w-AlN, complex of a Ga-for-Al substitution and the N vacancy, charge 0, spin 1/2, about C1 symmetry, nucleus: N with 4 Al at 1.87 to 1.89 Å, 4.44 Å from the atom with the most spin by HSE06 => principal ¹⁴N hyperfine value (smallest in size) 15.6 MHz, principal ¹⁴N hyperfine value (middle in size) 15.7 MHz, principal ¹⁴N hyperfine value (largest in size) 21.2 MHz, core-polarization part of the isotropic ¹⁴N hyperfine coupling -1.44 MHz